TiNbN₂ in No. 187, neutral Nb antisite on the Ti site, simulation box of 36 atoms
functional: PBE
mean radial displacement of the defect's first coordination shell (positive outward): 0.014 Å
largest displacement magnitude among host-lattice atoms: 0.017 Å

ZrSeTe in No. 156, neutral Se vacancy, simulation box of 27 atoms
functional: r2SCAN+D3(BJ)
mean radial displacement of the defect's first coordination shell (positive outward): 0.353 Å
largest displacement magnitude among host-lattice atoms: 0.354 Å

θ-Al₂Cu, neutral Al vacancy, simulation box of 24 atoms
functional: PBE
mean radial displacement of the defect's first coordination shell (positive outward): -0.019 Å
largest displacement magnitude among host-lattice atoms: 0.111 Å

ScCu2InO4 in P-3m1, neutral Cu-on-In antisite, under -1% of biaxial strain in the (0001) plane, 32-atom cell
functional: PBEsol
mean radial displacement of the defect's first coordination shell (positive outward): -0.087 Å
largest displacement magnitude among host-lattice atoms: 0.135 Å

TaNbC₂ in No. 166, neutral C vacancy, simulation box of 28 atoms
functional: PBEsol
mean radial displacement of the defect's first coordination shell (positive outward): 0.098 Å
largest displacement magnitude among host-lattice atoms: 0.104 Å

Mg₂Cd₃O₅ in No. 12, neutral O vacancy (next to 2 Cd and 4 Mg), simulation box of 30 atoms
functional: PBE
mean radial displacement of the defect's first coordination shell (positive outward): -0.089 Å
largest displacement magnitude among host-lattice atoms: 0.716 Å

InScO₃ in No. 155, neutral O vacancy (site 1 of 2), simulation box of 40 atoms
functional: PBE
mean radial displacement of the defect's first coordination shell (positive outward): -0.078 Å
largest displacement magnitude among host-lattice atoms: 0.314 Å

TaWMo in No. 107, neutral Mo antisite on the W site, simulation box of 27 atoms
functional: r2SCAN
mean radial displacement of the defect's first coordination shell (positive outward): -0.003 Å
largest displacement magnitude among host-lattice atoms: 0.005 Å